DFT results

HISS predicts that ordered Sr2InAu3Sn1.5Ge2.5 in Fmm2 has a computed band gap of 0.00 eV.
r²SCAN gives Mn2RuAuSb2 in P-4m2 a net magnetic moment of 1.29 μB/atom.
r²SCAN gives RbKZrCl6 in I-4 a formation energy of -2.27 eV/atom.
r²SCAN gives PtPdSi in Amm2 a density of states within about 0.2 eV of the Fermi level of 0.204 states/eV per atom.